Formula & Space group & Case & Theory & Remark & Result \\
\hline
amorphous InGaZnO$_4$ quenched at 3 K/ps & - & Ga atom (with a share of the trapped electrons; neighbours O at 1.88, 1.90, 1.98 and 2.01 Å; nearest metal In at 2.62 Å; 4.37 Å from the defect) at interstitial H (charge -1; as a hydroxyl; nearest metals Ga at 2.2 Å, In at 2.5 Å, Zn at 2.6 Å, Ga at 2.7 Å and Ga at 2.8 Å) & LAK on r²SCAN geometries & such values missed their lab check; a learned potential made the glass; it may ionize in a larger cell; metals trap two of the electrons, and in HSE06 such forms are almost never as stable as charge +1; includes a lasting rearrangement of the glass; the sign means little, as η is near 1 & quadrupole coupling C_Q of ⁷¹Ga 8.0 MHz; field-gradient asymmetry η 0.95 \\
gas-phase ion-pair formation e⁻ + BEtCl → BCl⁻ + C2H5⁺ + e⁻ & - & - & ωB97M-V//ωB97X-D3(BJ) & not checked against measurements & thermochemical threshold energy at 0 K 10.66 eV \\
the aqueous cleavage of the Si-Cl bond of Si(SiH3)3-Cl (a cluster model of silicon after a halogen's etch) by water (helped by NH4⁺) & - & 3 further explicit waters, etchant at 1 mol/L, direct path with no adduct & ωB97M-V/SMD//B3LYP-D4 & this method missed its lab check; the change with temperature is unreliable & Gibbs energy barrier at 80 °C (largest rise from the reactants or any minimum reached first) 57.6 kJ/mol; log10 of the Eyring rate per bond in s⁻¹ (80 °C, 1 mol/L of etchant) 4.4 \\
zinc-blende GeSi & F-43m & Cr on Ge's site & DD-RSH-CAM & this method missed its lab check on levels & zero phonon line (hole capture at charge -1) 0.61 eV \\
vapor-phase ligand metathesis of Ti(CH$_3$)Cl$_3$ with BH$_3$ giving TiH(CH$_3$)Cl$_2$ and BH$_2$Cl & - & - & ωB97X-D3(BJ) & - & Ti-H distance (new bond in the first product) 1.68 Å; Ti-H Mayer bond order (new bond in the first product) 0.97; Hirshfeld charge on the Ti in the first product 0.47 e \\
reaction MoO2(acac)2* + O* → MoO2(acac)* + CH3C(O)2CHC(CH3)O* on Mo(111) & - & acac: acetylacetonate & RPBE//rev-vdW-DF2 & the saddle is only one stage's, and another may be higher; the barrier may be too low, as DFT didn't follow the whole path; DFT didn't follow the whole path & activation barrier from the separately adsorbed reactants 0.99 eV \\
the gas-phase ion-pair formation e⁻ + OAc → CH3CO⁺ + O⁻ + e⁻ & - & parent molecule: the neutral radical of the acetato ligand & B2GP-PLYP-D3(BJ)//ωB97X-D3(BJ) & not checked against measurements & thermochemical threshold energy at 0 K 9.86 eV \\
intrinsic stacking fault on (1 1 1) with displacement vector 1/6[1 1 -2] in fcc Ir & - & - & DFT (r2SCAN) & - & radius of the largest interstitial hole, to the nearest nucleus 1.93 Å \\
non-crystalline In–Ga–Zn oxide with [In]:[Ga]:[Zn] = 3:1:1 & - & O atom (bonded to 3 In and 1 Zn at 2.02 to 2.22 Å), quenched sample no. 3, free of defects & HSE06 on r²SCAN geometries & such values missed their lab check; a learned potential made the glass & quadrupole coupling C_Q of ¹⁷O 2.32 MHz \\
gas-phase dissociative electron attachment e⁻ + GaCl2(SMe) → GaCl(SMe)⁻ + Cl & - & - & r²SCAN-D4//ωB97X-D3(BJ) & not checked against measurements & thermochemical threshold energy at 0 K 1.73 eV \\
the bcc Mo(110) / Mo-terminated W5Si3-type Mo5Si3(110) junction & - & listed from the bottom up, matched at 18:4 surface cells, strained by up to 1.8%, each crystal's close-packed rows turned from the last one's by 7° & PBEsol + Landauer transport & the same calculation in r2SCAN missed its lab check on sharp joins of pure metals; an idealized interface; may not be converged & specific resistance 2.57 fΩ m²; mean electron reflection probability (incident from the lower Mo) 79.0 %; mean electron reflection probability (incident from the upper Mo5Si3) 48.4 %; Landauer conductance per area 0.2475 ×10¹⁵ S/m² \\
the gas-phase dissociation Ga(O2CH)3 → Ga(O2CH)2 + O2CH & - & - & B2GP-PLYP-D3(BJ)//ωB97X-D3(BJ) & not checked against measurements & bond dissociation energy at 0 K 4.79 eV \\
gaseous SnMe(OMe)2 & - & name: dimethoxo(methyl)tin & ωB97M-V without VV10//ωB97X-D3(BJ) & - & dipole moment 1.30 D \\
amorphous In-Ga-Zn oxide (In:Ga:Zn = 1:3:6) & - & 10 O atoms (those within 4 Å of the defect) at interstitial H (charge -1; as H on metal; nearest metals Zn at 1.7 Å, Zn at 1.7 Å, Ga at 2.6 Å, Zn at 2.7 Å and Ga at 3.0 Å) & DFT (r2SCAN) & not checked against measurements; a learned potential made the glass; usually not the lowest form at this charge; without the cell's charged background, about 0.2 eV higher per unit of positive charge & mean initial-state O 1s binding-energy shift (relative to the same atoms without the defect) -0.14 eV \\
MgAl2 & I41/amd & (100) top surface, current along [010], single crystal with fully diffuse surfaces & r²SCAN + a Boltzmann size-effect model & not checked against measurements; its bulk resistivity comes from a calculation that missed its lab check & thin-film resistivity at 295 K (5 nm thick) 11.4 μΩ cm; thin-film resistivity at 295 K (10 nm thick) 8.49 μΩ cm; thin-film resistivity at 295 K (20 nm thick) 6.93 μΩ cm \\
fluorite calcium fluoride & - & Ca vacancy (V$_{Ca}$), ground-state structure at each charge state q & HSEsol & not checked against measurements & relaxation volume (charge -2, Fermi level at the valence band top) 17.2 Å³; relaxation volume (charge -2, Fermi level at the conduction band bottom) -4.9 Å³; slope of the formation energy with tensile biaxial strain in the (001) plane (charge -2, Fermi level at the valence band top) -141 meV/%; slope of the formation energy with tensile strain under uniaxial stress along [110] (charge -2, Fermi level at the valence band top) -38 meV/% \\
initially clean Rh(100) after adsorption of 3.5 O atoms per nm² & - & reaction O(g) → O(surface), cell area 1.15 nm² & RPBE//r²SCAN+rVV10 & r2SCAN+rVV10 missed its lab check & mean reaction energy (from zero up to this coverage) -4.59 eV \\
H loss from CHNH* to give HCN* and H* on the Si-terminated (210) facet of TiSi (axis convention b < c < a) & - & - & RPBE//rev-vdW-DF2 & - & activation barrier from the adsorbed reactant 1.35 eV \\
α-cristobalite SiO$_2$ (101) with silanol number α$_{OH}$ = 4.9 nm⁻² (single silanols) & - & C atom (in C8H23HfN4; bonded to 2 H, N and C; one of 2 alike) of the adsorbed product of the step O-Hf(NEtMe)3* + Me2NNH2 → O-Hf(NEtMe)2(NHNMe2)* + HNEtMe (earlier: Hf(NEtMe)4 binds at O-H and loses NEtMe as HNEtMe), 0.61 nm⁻² coverage & r²SCAN+rVV10 & the product may have lower forms & shortest bond length C-H 1.09 Å; longest bond length C-H 1.10 Å; bond length C-N 1.46 Å; bond length C-C 1.53 Å; height above the adsorbate-free surface's top heavy atom 2.0 Å \\
transition state of the gas-phase reaction Hf(CH3O)3Cp + cyclo[NHSiH2NHSiH2] → Hf(cyclo[NSiH2NHSiH2])(CH3O)2Cp + CH3OH & - & singlet path; second reactant: a molecular model of a silazane ring of two Si; surface modeled: silicon nitride & ωB97X-D3(BJ) & - & Hf-O distance (breaking bond) 2.25 Å; Hf-O Mayer bond order (breaking bond) 0.49; H-N distance (breaking bond) 1.41 Å; H-N Mayer bond order (breaking bond) 0.29; Hf-N distance (forming bond) 2.22 Å; Hf-N Mayer bond order (forming bond) 0.59 \\
zinc substituted for silicon at the (110) twin boundary in MnP-structured NiSi & - & solute coverage of 2.94 nm⁻² & LAK + Landauer transport & the same calculation in r2SCAN missed its lab check on pure metals' clean boundaries; may not be converged & specific resistance added to the clean boundary's 0.24 fΩ m²; specific resistance 1.42 fΩ m²; mean electron reflection probability 46.0 %; Landauer conductance per area 0.3234 ×10¹⁵ S/m² \\
polar orthorhombic ZrO$_2$ (space group 29) with cation-site Ba at 3.12% and compensating O vacancies on 1.56% of the O sublattice & - & (111)-oriented film at +2% biaxial strain, single Zr$_{31}$BaO$_{63}$ special quasirandom structure, lowest unconstrained polarization-switching path found for 32 formula units & DFT (r2SCAN) & not checked against measurements & switching barrier 33.2 meV per formula unit \\
Re(0001) at a terrace loading of 8.6 F/nm² & - & etch step *ReF3 + *F → ReF4(g) (the Re is an adatom, and takes F from the terrace), cell area 1.05 nm² & RPBE//r²SCAN+rVV10 & not checked against measurements; the open-shell product is less sure & reaction energy (to the separated products) 1.91 eV; desorption energy of the gaseous product 2.28 eV \\
amorphous indium-gallium oxide (3:1 In:Ga) & - & O atom (neighbours Ga at 1.81 Å (which has 3 O), In at 2.11 Å (5 O), In at 2.15 Å (6 O); 2.98 Å from the defect) at an O vacancy (charge +1; the missing O was bonded to 2 In and 2 Ga; nearest metals Ga at 1.8 Å, Ga at 2.2 Å, In at 2.5 Å, In at 2.6 Å and In at 3.6 Å) & LAK on r²SCAN geometries & not checked against measurements; a learned potential made the glass; it may ionize in a larger cell; this form is never the stable one in HSE06 & isotropic ¹⁷O hyperfine coupling -64.5 MHz; principal ¹⁷O hyperfine value (smallest in size) -55.4 MHz; principal ¹⁷O hyperfine value (middle in size) -55.6 MHz; principal ¹⁷O hyperfine value (largest in size) -82.6 MHz \\